DFT results

rhombohedral As$_{2}$Te$_{2}$Se in R3m; SevenNet-l3i5+D3(BJ) (machine-learned potential); softest optical mode frequency at q = 0 (negative if unstable) -43.49 cm⁻¹
cadmium(II) sulfate in I-4; HSE06@PBE; computed band-gap energy 5.47 eV